| crystal | symmetry | case | theory | mean tensile surface stress (τ<sub>11</sub> + τ<sub>22</sub>)/2 [N/m] |
|---|---|---|---|---|
| calcium silver antimonide (CaAgSb) | Pnma, orthorhombic | (210) slab, outermost layer Sb, subsurface Ca | r²SCAN | 0.4 |
| MnCoAl2 | P4/mmm | (110) surface, ending in half a plane of Al over MnCo | r²SCAN | 3.6 |
| Ba<sub>3</sub>Mg<sub>7</sub>In<sub>4</sub> intermetallic | C2/m, monoclinic | (100) slab, outermost layer Ba, subsurface Mg | r²SCAN | 0.7 |
| strontium silicide (Sr<sub>5</sub>Si<sub>3</sub>) | I4/mcm, tetragonal | (001) slab, outermost layer half a layer of Si, subsurface 2 Sr | r²SCAN | -0.7 |
| Heusler UAu<sub>2</sub>In | - | (111) slab, outermost layer half a layer of In, subsurface Au | r²SCAN | 0.8 |
| cesium copper sulfide (CsCuS<sub>4</sub>) | P2<sub>1</sub>2<sub>1</sub>2<sub>1</sub>, orthorhombic | (001) slab, outermost layer Cs, subsurface S | r²SCAN+rVV10 | 0.1 |
| CaCrOTe2 | C2/m | (100) surface, ending in Ca over OTe | r²SCAN | 0.6 |
| Mg2Cd2Te3Se | C2 | (101) surface, ending in Mg2Cd2Te3Se over Mg2Cd2Te3Se | r²SCAN+rVV10 | 0.2 |
| CoP | Pnma | (011) surface, ending in P over Co | r²SCAN | 2.2 |
| Dy<sub>2</sub>Au<sub>2</sub>In intermetallic | P4/mbm, tetragonal | (110) slab, outermost layer half a layer of In, subsurface Dy | r²SCAN | 0.6 |
| Cu<sub>3</sub>Al intermetallic | Pmmn, orthorhombic | (001) slab, outermost layer 2 Cu, subsurface CuAl | r²SCAN | 1.1 |
| hexagonal lanthanum oxide | - | (0001) slab, outermost layer O, subsurface La | r²SCAN | 3.0 |
| YZnSn intermetallic | P6<sub>3</sub>/mmc, hexagonal | (10-10) slab, outermost layer half a layer of Y, subsurface ZnSn | r²SCAN | 1.2 |
| strontium tin phosphide (Sr<sub>5</sub>Sn<sub>2</sub>P<sub>6</sub>) | Pbam, orthorhombic | (100) slab, outermost layer half a layer of Sr, subsurface P | r²SCAN+rVV10 | 0.6 |
| TmPd2Si2 | I4/mmm | (103) surface, ending in Pd over Si | r²SCAN | 1.2 |
| orthorhombic cesium lead bromide | - | (100) slab, outermost layer Br, subsurface Cs | r²SCAN+rVV10 | 0.2 |
| InTe<sub>2</sub>Se | P2<sub>1</sub>/m, monoclinic | (100) slab, outermost layer TeSe, subsurface Te | r²SCAN+rVV10 | 0.8 |
| YbPdAl intermetallic | Pnma, orthorhombic | (101) slab, outermost layer YbPd, subsurface Yb | r²SCAN | 1.1 |
| zirconium niobium carbide (ZrNb<sub>5</sub>C<sub>5</sub>) | C2/m, monoclinic | (101) slab, outermost layer ZrNb<sub>5</sub>C<sub>5</sub>, subsurface ZrNb<sub>5</sub>C<sub>5</sub> | r²SCAN | 3.5 |
| hexagonal Ni<sub>3</sub>Sn | - | (10-11) slab, outermost layer 2 Ni, subsurface NiSn | r²SCAN | 1.3 |
| praseodymium cobalt iodide (Pr<sub>2</sub>Co<sub>2</sub>I) | P6<sub>3</sub>/mmc, hexagonal | (10-10) slab, outermost layer Co<sub>2</sub>I, subsurface 4 Pr | r²SCAN+rVV10 | 0.3 |
| yttrium nickel boride (YNi<sub>2</sub>B<sub>2</sub>) | C2/c, monoclinic | (11-1) slab, outermost layer Y, subsurface Ni | r²SCAN | 1.6 |
| Y<sub>2</sub>Co<sub>2</sub>In intermetallic | Cmmm, orthorhombic | (001) slab, outermost layer half a layer of Y, subsurface Co<sub>2</sub>In | r²SCAN | 0.4 |
| CoPd<sub>2</sub>Pt intermetallic | P4mm, tetragonal | (100) slab, outermost layer half a layer of PdPt, subsurface CoPd | r²SCAN | 0.9 |